Simulation summary

Calculations on MoTa3O8 (space group Cm, no. 8) (under 6 GPa pressure) with LDA yield a density of states within about 0.4 eV of the Fermi level of 0.227 states/eV per atom.

Calculations on a 2D sheet of CrAsS4 (isotropic in-plane strain of +0.75%) with r2SCAN (remark: not the ground state) yield an electron affinity of 5.53 eV.

With MACE-MPA-0 (machine-learned potential), we obtain for Ta5V5N12 (space group P321, no. 150) a volume of 10.3 Å³/atom.

Calculations on NaLaHf2O6 (space group P4/mmm, no. 123) (under 3 GPa pressure) with PBE (remark: doubtful) yield a hole mass (harmonic mean over directions) of 1.661 m_e.